Calculated properties

[hybrid DFT (HSE06)] monoclinic Al1 Nb5 Sn2 in C2/c, zirconium replacing niobium (Zr_{Nb}) (15-fold site), 1 of 20 replaced (remark: doubtful: the cells may differ in a second way, such as a distortion that only some of them made, so their differences needn't come from the stated change): density of states within about 0.4 eV of the Fermi level = 0.445 states/eV per atom
[GFN1-xTB (tight binding)] rhombohedral titanium(III) sulfide in R-3, tin replacing titanium (Sn_{Ti}) (site 2 of 3), 1 of 12 replaced: density of states within about 0.4 eV of the Fermi level = 2.390 states/eV per atom
[DFT (r2SCAN)] cubic nickel oxide in Fm-3m, antimony replacing nickel (Sb_{Ni}), 1 of 16 replaced (remark: not the ground state; doubtful: two programs disagree under PBEsol): density of states within about 0.4 eV of the Fermi level = 0.227 states/eV per atom, net spin moment of the cell = 28.98 μB, largest spin moment on one atom = 1.638 μB
[hybrid DFT (HSE06)] tetragonal Ag3 Au2 in I4/mmm, lithium replacing silver (Li_{Ag}) (next to 8 Ag and 4 Au), 1 of 15 replaced: density of states within about 0.4 eV of the Fermi level = 0.217 states/eV per atom
[DFT (r2SCAN)] tetragonal Ge1 Ir1 Mg1 in P4/nmm, manganese replacing iridium (Mn_{Ir}), 1 of 8 replaced: density of states within about 0.4 eV of the Fermi level = 0.350 states/eV per atom, spin polarisation near the Fermi level = 3.16 %, net spin moment of the cell = 2.753 μB, largest spin moment on one atom = 3.316 μB
[vdW-DF-cx] tetragonal Cd1 In3 Mg4 in P4/mmm: density of states within about 0.4 eV of the Fermi level = 0.378 states/eV per atom
[optB88-vdW] Rh2CuAl8 in C2/m: density of states within about 0.4 eV of the Fermi level = 0.297 states/eV per atom
[vdW-DF2] Cu3Au-type VIr3: density of states within about 0.4 eV of the Fermi level = 0.695 states/eV per atom
[r²SCAN+SOC] cubic ordered Hf0.5Ti0.5Zn in Fm-3m: density of states within about 0.4 eV of the Fermi level = 0.533 states/eV per atom
[r²SCAN+SOC] CaRhN in P42/mmc, neutral N vacancy, 24-atom cell: density of states within about 0.4 eV of the Fermi level = 0.598 states/eV per atom
[r²SCAN+SOC] monoclinic S2 Sc6 Te3 in C2: density of states within about 0.4 eV of the Fermi level = 0.612 states/eV per atom
[vdW-DF2] LaZn5Ga7 in C2, neutral Zn vacancy (next to 6 Ga and 4 Zn), 26-atom cell: density of states within about 0.4 eV of the Fermi level = 0.369 states/eV per atom